Computed values

| formula | symmetry | system | functional | remark | local spin population from Voronoi analysis [electrons] |
|---|---|---|---|---|---|
| monoclinic HfO2 | P21/c | Nb on Hf's site next to a vacancy of O, charge -3, spin 1, on the O site with 3 Hf at a mean 2.08 Å, about C1 symmetry, nucleus: Hf with 6 O at 2.11 to 2.46 Å and 1 Nb at 2.78 Å, 2.78 Å from the atom with the most spin | DD-PBE0 on HSE06 geometries | the ground state is unsure | 0.058 |
| 4H-silicon carbide | - | defect pair of a vanadium-on-Si substitution and a P-on-C substitution, 4H polytype, charge 0, spin 1, on the quasi-cubic site of C and the quasi-cubic site of Si, about C3v symmetry, nucleus: V with 4 C at 1.99 to 2.47 Å and 1 P at 2.28 Å, part of the defect and with the most spin | r2SCAN on HSE06 geometries | - | 1.675 |